DFT results

Q: What does r2SCAN with HSE06 band edges give for V_Al in GaAl2As3 (gallium aluminum arsenide) (space group Cc) (Wyckoff position 4a (0.5, 0.08, 0.5)) (remark: further charges may be stable)?
A: The emission bandwidth at 300 K for hole capture by a center of charge 0 is 0.35 eV.